Computed values

formula  symmetry  system  theory  remark  result
CuAgGa2S3Te  Cm, no. 8  -  vdW-DF  doubtful: the gap is so narrow that the bands may be inverted  harmonic mean of the directional hole effective masses 0.247 m₀
orthorhombic vanadium(V) oxide  Pmmn, no. 59  -  GGA-PBEsol  -  harmonic mean of the directional hole effective masses 2.902 m₀
BaGa2Se4  Cccm, no. 66  (010) plane strained biaxially by +2.25%, remaining dimensions unchanged  SCAN  -  harmonic mean of the directional hole effective masses 0.647 m₀
tin(IV) sulfide (SnS2)  P21/c, no. 14  -  r2SCAN+D3(BJ)  -  harmonic mean of the directional hole effective masses 0.644 m₀
Sc2Ga4AlInO12  C2, no. 5  +1% [100] uniaxial strain  r2SCAN meta-GGA  doubtful  harmonic mean of the directional hole effective masses 2.365 m₀
Cd2Zn2Se3Te  C2, no. 5  biaxial ε_∥ = -1%, (001) plane  GGA-PBEsol  -  harmonic mean of the directional hole effective masses 0.184 m₀; E_strained − E_unstrained 1.399 meV atom⁻¹; mean biaxial stress (tension positive) -0.744 GPa
Li4CaBi2  R-3m, no. 166  -  DFT-LDA  -  harmonic mean of the directional hole effective masses 0.175 m₀
Al8PAs3Sb4  C2  -1.5% uniaxial strain along [010]  r2SCAN meta-GGA  -  harmonic mean of the directional hole effective masses 0.260 m₀; E_strained − E_unstrained 1.261 meV atom⁻¹; uniaxial stress σ (positive in tension) -1.023 GPa
strontium indate (SrIn2O4)  C2/m, no. 12  -  rev-vdW-DF2  doubtful: it relaxed to a cell whose proportions differ from the given one's by over 8%  harmonic mean of the directional hole effective masses 1.654 m₀
lead(II) molybdate (PbMoO4)  I41/amd, no. 141  fixed BaMoO4 cell  r2SCAN+rVV10  -  harmonic mean of the directional hole effective masses 0.818 m₀
Ge2H12B2N2  P21/c  -  r2SCAN meta-GGA  doubtful  harmonic mean of the directional hole effective masses 2.156 m₀
Te2SeSO8  Cm, no. 8  -2.4% axial strain along [100] at fixed cross-section  mBEEF  -  harmonic mean of the directional hole effective masses 3.316 m₀
arsenic(III) sulfide (As2S3)  Pnma, no. 62  -  r2SCAN+D3(BJ)  doubtful  harmonic mean of the directional hole effective masses 0.853 m₀
Rb2PdF3I  Amm2  -  GGA-PBEsol  doubtful  harmonic mean of the directional hole effective masses 0.919 m₀
InGaPAs  Pmm2, no. 25  -  DFT-LDA  doubtful: the gap is so narrow that the bands may be inverted  harmonic mean of the directional hole effective masses 0.054 m₀
GeIBr2  C2/m, no. 12  at 1 gigapascals  MGGAC  -  harmonic mean of the directional hole effective masses 2.079 m₀